## InMnPt₆ [P4/mmm]
r²SCAN results
imaginary part of the interband dielectric function at 3 eV: 15
imaginary part of the interband dielectric function at 5 eV: 5.4